DFT results

Mg₂CdN₂ [P-3m1, No. 164] / HSE06 / calculated minimum direct band gap: 1.89 eV / calculated band gap including spin-orbit coupling: 1.49 eV
ThB₂O₅ [I-42d, No. 122] / HSE06 / calculated minimum direct band gap: 5.63 eV / ρ_calc: 7.20 g/cm^3; vs observed: ThB2O5 (monoclinic, C2/m): density = 5.53 g/cm³
Y2W3O12 [R-3c] / HSE06 / calculated minimum direct band gap: 6.22 eV / calculated band gap including spin-orbit coupling: 6.16 eV
CuAlI₄ [I-4, No. 82] / HSE06 / calculated minimum direct band gap: 3.84 eV / calculated band gap including spin-orbit coupling: 3.56 eV
Cs₃InSb₂ [Ibam, No. 72] / HSE06 / calculated minimum direct band gap: 1.26 eV / calculated band gap including spin-orbit coupling: 1.16 eV
SrHgO₂ [R-3m, No. 166] / HSE06 / calculated minimum direct band gap: 4.23 eV / calculated band gap including spin-orbit coupling: 3.96 eV
Ti(SO₄)(OH)₂ [P-1, No. 2] / HSE06 / calculated minimum direct band gap: 4.75 eV
BaMgTaN₃ [Cmcm, No. 63] / HSE06 / calculated minimum direct band gap: 2.29 eV